Calculated properties

| Crystal | Case | Method | Remark | Result |
|---|---|---|---|---|
| H-terminated Ge(111) (one H per surface Ge atom) | etch step (*Ge)SiF3 → *GeF + SiF2(g) (SiF2 leaving), in-plane cell area of 1.25 nm² | transition-state theory on HSE06-D3(BJ)//r²SCAN+rVV10 with a CCSD(T) cluster correction | r2SCAN+rVV10 missed its lab check on barriers; the products lie above the transition state; the saddle may be that of another motion | decadic logarithm of the rate coefficient in s⁻¹ for passage over the barrier at 25 °C -32.8; decadic logarithm of the rate coefficient in s⁻¹ for passage over the barrier at 250 °C -12.5; decadic logarithm of the rate coefficient in s⁻¹ for passage over the barrier at 600 °C -1.7 |
| OH-terminated α-quartz SiO2(0001) (geminal silanols, 9.7 OH/nm²) | etch step (*O)Si(OH)3 + H2O(g) + H2O(g) → *OH + H2O(g) + Si(OH)4(g) (H2O breaking the last Si-O back bond, with a second H2O as the proton's relay; once the site has reacted with 1 H2O), in-plane cell area of 1.44 nm² | transition-state theory on RPBE//r²SCAN+rVV10 | r2SCAN+rVV10 missed its lab check on barriers; a higher saddle may lie on the way | log10 of the elementary-step rate constant in s⁻¹ from the adsorbed state at T = 25 °C -36.9; log10 of the elementary-step rate constant in s⁻¹ from the adsorbed state at T = 250 °C -16.3; log10 of the elementary-step rate constant in s⁻¹ from the adsorbed state at T = 600 °C -5.4 |
| hydroxylated α-Al2O3(0001), with 15.3 bridging OH per nm² | reaction O-H* + (O)2AlEt* → (O)3Al* + C2H6 (later ligand exchange; following O-H* + AlEt3 → O-AlEt2* + C2H6 and then O-H* + O-AlEt2* → (O)2AlEt* + C2H6; the grafted Al is bonded to two O and one OH of the surface), 1.37 nm² cell | transition-state theory on ωB97M-V//r²SCAN+rVV10 | r2SCAN+rVV10 missed its lab check on barriers | common logarithm of the reaction rate constant over the barrier (s⁻¹) at T = 100 °C -2.2; common logarithm of the reaction rate constant over the barrier (s⁻¹) at T = 200 °C 1.0; common logarithm of the reaction rate constant over the barrier (s⁻¹) at T = 300 °C 3.0; common logarithm of the reaction rate constant over the barrier (s⁻¹) at T = 400 °C 4.5 |
| β-Si3N4(10-10) with 4.5 NH2 and 4.5 NH per nm² | etch step (*N)3SiF + HCl(g) → (*N)2SiClF + *NH (HCl breaking the Si-N back bond), 1.32 nm² cell | transition-state theory on HSE06-D3(BJ)//r²SCAN+rVV10 with a CCSD(T) cluster correction | r2SCAN+rVV10 missed its lab check on barriers; a higher saddle may lie on the way; a proton is already shared or passed in the adsorbed state | log10 of the elementary-step rate constant in s⁻¹ from the adsorbed state at T = 25 °C -25.5; log10 of the elementary-step rate constant in s⁻¹ from the adsorbed state at T = 250 °C -9.1; log10 of the elementary-step rate constant in s⁻¹ from the adsorbed state at T = 600 °C -0.4 |
| biaxially strained (+1.5%) clean Si(001)-(2×1) | reaction SiH2Cl2(g) → SiHCl2* + H* (dissociative adsorption) at the two atoms of one dimer (bare Si and bare Si), surface supercell of 2.44 nm² | transition-state theory on HSE06-D3(BJ)//r²SCAN+rVV10 | r2SCAN+rVV10 missed its lab check on barriers | log10 k_ads→TS (k in s⁻¹) at 800 °C 10.5; log10 k_ads→TS (k in s⁻¹) at 1000 °C 10.7 |